Computed values

| Compound | Case | Theory | Remark | Optical level for charge -1 to -2, above the valence-band maximum of monoclinic HfO2 [eV] | E_rel (q: -1 → -2, after the vertical transition) [eV] | Configuration-coordinate difference ΔQ between the -1 and -2 charge states [amu^½ Å] |
|---|---|---|---|---|---|---|
| oxygen interstitial near the interface between monoclinic HfO2(001) and amorphous SiO2 | 5.5 Å from interface 1 in a-SiO2, bonded to 1 O for q = +2 and to 2 Si for q = -2 | HSE06 | one site in one model; a metastable level; includes a wider rearrangement of the stack; not converged with the cell's size; its depth differs with its charge; this method missed its lab check; includes rebonding | 4.78 | 4.16 | 17.2 |